DFT results

DFT-r2SCAN run on Li4CrFe3O8 (P2/m), -1.6% biaxial strain in the (001) plane finished: highest spin moment of any atom = 4.099 μB, energy difference ΔE with respect to the unstrained lattice = 6.144 meV atom⁻¹, half-trace of the in-plane stress tensor (compression negative) = -6.613 GPa
vdW-DF2 run on monoclinic Mg2MnIBr5 (Cm), FM state finished: net magnetization = 0.6 μB/atom